DFT results

* BiIn<sub>3</sub>Se<sub>6</sub> (#11): r²SCAN+rVV10 E<sub>f</sub> -0.60 eV/atom
* LiTi<sub>3</sub>O<sub>6</sub> (#146), neutral vacancy on the titanium sublattice (VTi) (site 1 of 3), 40-atom cell: r²SCAN avg. 1NN radial relaxation around the defect (+ outward, − inward) 0.169 angstrom, largest atomic shift in the host crystal 0.289 angstrom
* TaIr<sub>2</sub>Cu (#139), neutral antisite tantalum on the copper sublattice (TaCu), 32-atom cell: r²SCAN+rVV10 D(E) averaged from about 0.4 eV below to about 0.4 eV above E<sub>F</sub> 0.429 states/eV per atom
* Al2B5N7 (Cm), neutral B vacancy (site 1 of 3), 42-atom cell: rVV10 total spin magnetic moment of the cell 1 Bohr magnetons, max. atomic spin moment m<sub>s</sub> 0.417 Bohr magnetons
* SrO<sub>2</sub> (010) (#71), 10.9 Å film: HSE06 electron affinity χ 1.53 eV
* Au<sub>3</sub>ZnSn<sub>3</sub> (#148): PET-OMAD-S (machine-learned potential) volume 22.1 Å^3/atom
* La2AlGe2 (P4/mbm), neutral Al-on-Ge antisite, 30-atom cell, from the pure elements: PBEsol E<sub>form</sub> 0.75 eV
* D022 VAl<sub>3</sub>, substitutional tin impurity at the aluminum site (Sn<sub>Al</sub>) (site 2 of 2), 1 in 27: PET-MAD-S 1.6 (machine-learned potential) substitution energy 1.25 eV
* Zr<sub>4</sub>CSb<sub>2</sub>As, (11-20)-oriented slab, about 7 Å thick: LDA D(E) averaged from about 0.2 eV below to about 0.2 eV above E<sub>F</sub> 0.630 states/eV per atom
* HfTaS2Se2 (Cm): optB88-vdW D(E) averaged from about 0.4 eV below to about 0.4 eV above E<sub>F</sub> 0.342 states/eV per atom
* Ag4CdGe2S7 (Cc), Si substituting for S (site 7 of 7), 1 in 14: HSE06 computed largest E<sub>g</sub> near the Fermi energy 1.524 eV, computed energy of the lowest unoccupied state relative to the highest occupied state 1.524 eV
* Hf<sub>4</sub>Zr<sub>2</sub>C<sub>3</sub>N<sub>3</sub> (#25), neutral vacancy on the hafnium sublattice (VHf) (site 3 of 4), 24-atom cell: HSE03 D(E) averaged from about 0.4 eV below to about 0.4 eV above E<sub>F</sub> 0.141 states/eV per atom
* Cd<sub>6</sub>ZnSTe<sub>6</sub> (#1), substitutional gallium impurity at the cadmium site (GaCd) (site 3 of 6), 1 in 12: PET-OMat-S (machine-learned potential) substitution energy 0.58 eV
* Sc3Ni2In4 (P-6), neutral Ni vacancy (9-fold site), 27-atom cell, from the pure elements: SevenNet-l3i5 (machine-learned potential) E<sub>form</sub> 1.39 eV
* PtNi<sub>3</sub>Zn<sub>4</sub> (#47), neutral vacancy on the nickel sublattice (VNi) (next to 2 Ni, 2 Pt and 8 Zn), 32-atom cell, from the pure elements: HSE06 (remark: doubtful: it includes the strain energy of another functional's geometry) E<sub>form</sub> 0.97 eV
* HfSnS4 (P21/m), sheet, 2 layers: PBEsol E<sub>vac</sub> − E<sub>VBM</sub> 6.50 eV
* NpOSe (#129), substitutional sulfur impurity at the selenium site (SSe), 1 in 8: HSE06 (remark: doubtful: it includes the strain energy of another functional's geometry) substitution energy -4.05 eV
* TiNi<sub>4</sub>Cu (#216), neutral antisite copper on the nickel sublattice (CuNi), 24-atom cell, from the pure elements: r²SCAN E<sub>form</sub> 0.36 eV
* Cs6Li9S2Br13 (P1), middle pair: HISS (remark: doubtful: it includes the strain energy of another functional's geometry) pair interaction energy (negative = attractive) -1.819 eV
* Li14MnCuO9 (P3): N12 D(E) averaged from about 0.4 eV below to about 0.4 eV above E<sub>F</sub> 0.408 states/eV per atom, spin polarisation near the Fermi level 20.08 %, max. atomic spin moment m<sub>s</sub> 3.634 Bohr magnetons
* Ca2NCl (P63/mmc), (11-20) surface, 9.0 Å film: PBEsol electron affinity χ 1.80 eV
* MnTeMoO<sub>6</sub>, substitutional chlorine impurity at the oxygen site (ClO) (3-fold site) in a sheet, 1 in 24: PBEsol (remark: not the ground state; doubtful) electron affinity χ 4.88 eV
* MgH6Cu3O6Cl2 (P-3m1), neutral Cl interstitial, 36-atom cell: r²SCAN+D4 computed largest E<sub>g</sub> near the Fermi energy 2.256 eV, computed energy of the lowest unoccupied state relative to the highest occupied state 0.000 eV
* Zr<sub>2</sub>GaSb<sub>3</sub> (#115): GAM D(E) averaged from about 0.4 eV below to about 0.4 eV above E<sub>F</sub> 0.409 states/eV per atom